First-principles data

At the PBEsol level, the (001) facet of Hf-Ta compound Hf<sub>2</sub>Ta<sub>3</sub> (C2/m, monoclinic) (5.8 Å thick) shows a density of states within about 0.2 eV of the Fermi level of 1.245 states/eV per atom.